Computed values

When gaseous ReF (name: rhenium monofluoride) is calculated with PBE0-D3(BJ)//ωB97X-D3(BJ) (remark: a ground state's spin is unsure), the E_elec(S=3) − E_elec(S=2) is 0.03 eV.
We ran harmonic transition-state theory on optB88-vdW//rev-vdW-DF2 on SiCl3OH* → SiCl2OH* + Cl* on the Si-terminated tetragonal MoSi2(112) surface (remark: the same calculation in rev-vdW-DF2 missed its lab check on barriers) and found that its decadic logarithm of the forward rate coefficient in s⁻¹ at 200 °C is 4.2, its decadic logarithm of the forward rate coefficient in s⁻¹ at 300 °C is 5.6, its decadic logarithm of the forward rate coefficient in s⁻¹ at 400 °C is 6.5, its log10 of the reverse reaction rate per site in s⁻¹ at unit coverages and 300 °C is -3.7 and its log10 of the reactive sticking probability at 300 °C is -6.1.
When gallium on the hafnium site near the interface of a-HfO2 on a-InGaZn4O7 (0.7 Å into the amorphous HfO2 from interface 1, at a site bonded to 5 O, Fermi level at the VBM of amorphous InGaZn4O7, against α-Ga and hcp Hf) is calculated with HISS (remark: one site in one model; a hybrid's energy for a metal is a doubtful reference; not checked against measurements), the E_f (q = +1) is 4.68 eV, the E_f (q = 0) is 6.78 eV and the E_f (q = -1) is 8.24 eV.
We ran optB88-vdW//rev-vdW-DF2 on the reaction Me-amd* → CH3NC(CH3)NCH2* + H* on Rh(111) (Me-amd: N,N'-dimethylacetamidinate) (remark: not checked against measurements) and found that its energy change of the surface reaction, each species adsorbed on its own is -0.27 eV.
We ran rev-vdW-DF2 on the bond scission of adsorbed CH2C that gives CHC* and H* on ruthenium (10-15) and found that its C-H bond length in the transition state (breaking bond) is 1.60 Å, its abs(ν_imag) at the TS, rigid slab is 834 cm⁻¹, its transition-state net Bader charge of the adsorbate is -0.77 e and its ZPE correction to the forward barrier is -0.10 eV.
We ran rev-vdW-DF2//r²SCAN+rVV10 on tricarbonyl(2,3-dimethylbutadiene)ruthenium adsorbed on a full inhibitor layer of acetic acid (bound by AcOH → C2H3O2* + ½ H2; 5.6 per nm²), less one molecule per cell, on bare TiN(100) slab (1.78 nm² supercell) (remark: not checked against measurements) and found that its ΔE_ads for the molecularly adsorbed state (negative = stable) is -0.99 eV.
We ran DFT (r2SCAN) on substitutional Si (Si_Ca) in the off-centre configuration in CaSi (Cmcm, orthorhombic) and found that its defect relaxation volume (192-site supercell) is -2.0 Å^3, its distance from the point-defect atom to the closest silicon atom is 2.50 Å, its off-center displacement of the Si defect atom is 0.99 Å and its Bader charge of the Si defect atom is -0.47 e.
When an K atom inserted into amorphous Al3O3N (total charge +1, E_F halfway between the band edges, sample mean over cells with the metal at each cell's lowest-energy site) is calculated with HSE06 on r²SCAN geometries (remark: not checked against measurements; a learned potential made the glass; the glass settled further in some cells), the formation energy with μ_K set to the energy of an isolated K atom is -0.86 eV.
We ran DFT-PBEsol on tetragonal (P42/nmc) Hf0.5Zr0.5O2 with La on 12.5% of the cation sites and compensating vacancies on 3.12% of the O sites (stress-free, one quasi-random Hf14Zr14La4O62 cell) (remark: not checked against measurements; the tetragonal cell is distorted, and is tetragonal only on average) and found that its smallest pseudocubic lattice constant is 5.148 Å, its intermediate pseudocubic lattice constant is 5.158 Å and its longest pseudocubic lattice parameter is 5.165 Å.
When the aqueous cleavage of the Si-H bond of Si(GeH3)F2-H (a cluster model of SiGe) by OH⁻ (3 further explicit waters, etchant at 1 mol/L, an alternative to the lowest path found, associative path) is calculated with LC-ωPBE-D3(BJ)/SMD//B3LYP-D4 (remark: this method missed its lab check; rough, as a constrained structure stands in for a saddle), the Gibbs free energy of activation ΔG‡ at 25 °C for the greatest climb from the reactants or any previously reached minimum is 88.9 kJ mol⁻¹.
We ran r²SCAN+rVV10 on interstitial F in zinc-blende GaSb (F-43m) and found that its nearest-neighbour F–Ga distance, charge state +1 is 1.95 Å and its nearest-neighbour F–Ga distance, charge state -1 is 2.19 Å.
We ran harmonic transition-state theory on rev-vdW-DF2 on cyclo[CH(O)CHCH2CHCHCH]* → cyclo[CCH(O)CHCH2CHCH]* + H* on Ir(211) (remark: this method missed its lab check on barriers) and found that its decadic logarithm of the forward rate coefficient in s⁻¹ at 200 °C is 3.8, its decadic logarithm of the forward rate coefficient in s⁻¹ at 300 °C is 5.4, its decadic logarithm of the forward rate coefficient in s⁻¹ at 400 °C is 6.5 and its log10 of the reverse reaction rate per site in s⁻¹ at unit coverages and 300 °C is 5.1.